First-principles data

Calculations on the elementary step SiFN(CH3)2* → SiN(CH3)2* + F* at the Co/Si-terminated (100) surface of CoSi with optB88-vdW//rev-vdW-DF2 (remark: the same calculation in rev-vdW-DF2 missed its lab check) yield a forward activation barrier from the adsorbed reactant of 0.71 eV.